r²SCAN+rVV10 on rescaled rev-vdW-DF2 geometries run on one Br atom filling a monovacancy 5.2 Å beneath the Mo(111) surface (remark: the same calculation in rev-vdW-DF2 missed its lab check on pure metals) finished: reaction energy for substituting Br for Mo, consuming HBr(g) and yielding ½ H2(g) and Mo(s) = 4.29 eV
RPBE on r²SCAN geometries run on WSi2 (space group I4/mmm, tetragonal), migration of the Au interstitial (remark: not checked against measurements; may not be converged with the cell's size) finished: solution energy at the highest saddle point, relative to bulk Au = 7.63 eV
HISS run on monoclinic ZrO2, substitutional Os on the Zr site (Os(Zr)), N↑ − N↓ equivalent to 0 μB at q = -2 and 1 μB at q = -3, higher-lying local minimum at q = -2 (remark: a lower electronic state was found; one charge is never the lowest (negative U); such values missed their lab check) finished: E_abs for electron photoemission to the conduction band from q = -3 (vertical) = 2.74 eV
r²SCAN+rVV10 with HSE06 band edges run on ordered InAs0.25P0.75 (space group P-43m, cubic), Cr in an interstitial position (Cr(i)), ordered alloy (remark: a lower state may be missing; less sure for a partly filled d or f shell; a charge may not be stable) finished: charge-state transition level (+2/+1) referenced to the VBM = 0.11 eV, charge-state transition level (+2/+1) under the CBM = 1.03 eV
r²SCAN+rVV10 run on Hf0.5Zr0.5O2:Sc (Pca2₁, 12.5% cation-site substitution, 3.12% of O sites vacant for charge balance), (111) film, -2% biaxial strain, Hf14Zr14Sc4O62 SQS cell, single domain, axis 1 = long axis, axis 3 ∥ P (fluorite reference) (remark: the polar phase is strongly distorted) finished: clamped-ion elastic constant C33 = 478 GPa
r²SCAN+rVV10 run on wz-Al0.83Sc0.17N with O impurities on 6.25% of anion lattice sites, compensated by vacancies on 2.08% of cation lattice sites, cell and ions relaxed to zero stress, single Al39Sc8N45O3 SQS cell (remark: this method missed its lab check) finished: kt² = 14.6 %
LAK on r²SCAN geometries run on amorphous In-Ga-Zn-O (In:Ga:Zn = 2:2:1), O atom (bonded to 2 In and 1 Ga; 1.67 Å from the defect) at interstitial H (charge -1; as a hydroxyl; nearest metals Ga at 2.3 Å, In at 2.6 Å, In at 2.7 Å, Ga at 2.7 Å and In at 2.9 Å) (remark: such values missed their lab check; a learned potential made the glass; the structure isn't a minimum in HSE06; metals trap two of the electrons, and in HSE06 such forms are almost never as stable as charge +1) finished: ¹⁷O quadrupole coupling constant (C_Q) = 4.83 MHz
PBEsol on r²SCAN+rVV10 geometries run on ferroelectric o-phase (Pca21) Hf0.5Zr0.5O2 (001) layer between two grounded Mo (110) contacts, 8 cation planes thick, ordered alloy, bcc Mo strained to fit the film, abrupt single-domain model, polarization counted from cubic fluorite, with 1/6 O removed for each outermost cation at its top interface, at the bottom electrode (remark: the same calculation in r2SCAN+rVV10 missed its lab check; includes any change in the interface's bonding) finished: n-type Schottky barrier for P away from the electrode relative to P toward it = 0.21 eV